DFT results

- MgZn2In2Se6 (space group P1), (100)-plane biaxial strain: -2%: PBEsol (remark: without LO-TO splitting) highest zone-center phonon 317 cm⁻¹
- VW (space group Cmmm): MS-PBEl calculated band gap 0.00 eV